Computed values

Q: What does DFT-r2SCAN give for CaCu8Sb4 [I4/m]?
A: The formation energy from the elements is -0.11 eV atom⁻¹.

Task: estimate the DFT-r2SCAN result for Ga2Ru2Zn [P4/mbm, tetragonal].
Answer: formation energy from the elements -0.27 eV atom⁻¹

Task: estimate the DFT-r2SCAN result for MoCoIr2 [Cmcm].
Answer: formation energy from the elements -0.24 eV atom⁻¹

Task: estimate the r2SCAN+rVV10 result for Ac2IRh2 [P-6m2, hexagonal].
Answer: formation energy from the elements -1.02 eV atom⁻¹

Task: estimate the DFT-r2SCAN result for antiperovskite CTlY3 [Pm-3m, cubic].
Answer: formation energy from the elements -0.64 eV atom⁻¹

Q: What does DFT-r2SCAN give for Ra4YIr3O12 [R-3m]?
A: The formation energy from the elements is -2.19 eV atom⁻¹.

Q: What does r2SCAN+U+rVV10 give for NaCu2MnBr6 [C2/c]?
A: The formation energy from the elements is -0.89 eV atom⁻¹.

Task: estimate the DFT-r2SCAN result for BiHfTi2 [P4/mmm, tetragonal].
Answer: formation energy from the elements -0.12 eV atom⁻¹

Q: What does r2SCAN+rVV10 give for AsHRb2 [Cmcm, orthorhombic]?
A: The formation energy from the elements is -0.46 eV atom⁻¹.

Task: estimate the DFT-r2SCAN result for Cu5FeGa2 [P4/mmm, tetragonal].
Answer: formation energy from the elements -0.04 eV atom⁻¹

Task: estimate the r2SCAN+rVV10 result for Ga2Mn2S5 [P-3m1, trigonal].
Answer: formation energy from the elements -0.94 eV atom⁻¹

Q: What does r2SCAN+rVV10 give for CrCuSrTe3 [Cmcm, orthorhombic]?
A: The formation energy from the elements is -0.82 eV atom⁻¹.

Task: estimate the DFT-r2SCAN result for Y3MgIn [Cmcm].
Answer: formation energy from the elements -0.33 eV atom⁻¹

Task: estimate the DFT-r2SCAN result for AsHfSbZr [P-3m1, trigonal].
Answer: formation energy from the elements -1.03 eV atom⁻¹

Q: What does r2SCAN+rVV10 give for Br6DyKPb [P-31c, trigonal]?
A: The formation energy from the elements is -1.74 eV atom⁻¹.

Q: What does r2SCAN+rVV10 give for C14H22N8O12 [P-1, triclinic]?
A: The formation energy from the elements is -0.26 eV atom⁻¹.